DFT results

interstitial Mo solute atom in organically modified silicate glass (SiCOH) with two methyl groups to every three Si, Fermi level at mid-gap by DD-PBE0 on r2SCAN geometries (remark: not checked against measurements; the glass is a bond-switching model; a higher charge may be more stable) → equilibrium charge state 1 e
bond scission of adsorbed Si₂H₆ that gives SiH₃SiH₂* and H* on molybdenum (111) by harmonic transition-state theory on optB88-vdW//rev-vdW-DF2 (remark: the same calculation in rev-vdW-DF2 missed its lab check on barriers; it probably has a faster way to split) → log10(k1/s⁻¹), forward step, T = 200 °C 12.8, log10(k1/s⁻¹), forward step, T = 300 °C 12.8, log10(k1/s⁻¹), forward step, T = 400 °C 12.9, log10 of the reverse rate coefficient in s⁻¹ per surface site at 300 °C, for unit coverages of the reacting species -0.1, log10 of the reaction probability per incident gas molecule at 300 °C 0.0
COH adsorbed on O-precovered Rh(111) with 6.0 O atoms per nm², 1.01 nm² cell by optB88-vdW//rev-vdW-DF2 (remark: the same calculation in rev-vdW-DF2 missed its lab check on clean surfaces) → energy of formation from CH₄(g), H₂O(g) and H₂(g) 1.05 eV, adsorption energy relative to that on the clean surface (positive = destabilized) 0.16 eV
(001)-oriented silicon substrate with a clean 2×1 germanium cap three atomic layers thick, reaction Si2H6(g) → SiH3* + SiH3* (dissociative adsorption; the two halves go to the two atoms of one dimer) at whichever two nearby dimer atoms give the lowest path (bare Ge and bare Ge), 2.36 nm² cell by r2SCAN+rVV10 (remark: this method missed its lab check on barriers) → energy barrier measured from the adsorbed state 1.00 eV, TS energy vs. separated reactants 0.45 eV, reverse barrier 2.40 eV, overall activation energy, largest rise from any state to a later one 1.00 eV
OH-terminated α-Al₂O₃(0001) with 15.3 bridging OH nm⁻², band of the C-H stretch of CH bonded to two C (the lower in wavenumber of 2 such; 2 modes per cell) at the reacting site after the step O-H* + Hf(MeCp)2Me(OMe) → O-Hf(MeCp)2(OMe)* + CH4, 1.4 nm² cell by rev-vdW-DF2 (remark: not checked against measurements; the product may have lower forms) → out-of-plane IR intensity per cell 12 km/mol
W(110)/m-HfO₂(010)/W(110) stack with 5.6 extra O atoms per nm², O atom (bonded to 1 Al at 1.89 Å, 1 W at 2.01 Å and 1 Hf at 2.09 Å; bonded to the added Al; 2.0 Å into the monoclinic HfO2(010) from the electrode's outer plane) at Al on Hf's site (3.0 Å into the monoclinic HfO2(010) from the electrode's outer plane) in a stack by PBEsol ΔSCF on r2SCAN geometries (remark: atoms' shifts narrowly missed their lab check; one small model of the interface; the oxide's binding energies are probably too high) → XPS binding energy of O 1s with respect to the Fermi level, calibrated to a single experimental line 530.32 eV
amorphous In-Ga-Zn oxide (In:Ga:Zn = 5:1:3), Zn atom (bonded to 5 O; 3.98 Å from the defect) at an O vacancy holding two H (charge +2; as one H on metal and a hydroxyl; the missing O was bonded to 3 In and 1 Zn; nearest metals In at 2.0 Å, In at 2.5 Å, In at 2.6 Å, Zn at 2.6 Å and In at 3.6 Å) by HSE06 on r2SCAN geometries (remark: such values missed their lab check; a learned potential made the glass) → ⁶⁷Zn quadrupolar coupling constant C_Q 13.7 MHz
oxygen vacancy near the a-HfO₂/a-InGaZnO₄ interface, 4.1 Å into the amorphous InGaZnO4 from interface 2, at a site bonded to 1 Ga + 3 In by TASK (remark: one site in one model; shallow levels aren't counted; the defect moves or rebonds away from this site; a nearby site is lower; a lower state of another sort isn't counted; a lower structure may be missing) → energetically favored charge state with the Fermi level at the top of the valence band of amorphous InGaZnO₄ 2 e, equilibrium charge state at EF = EC in a-InGaZnO₄ 0.00 e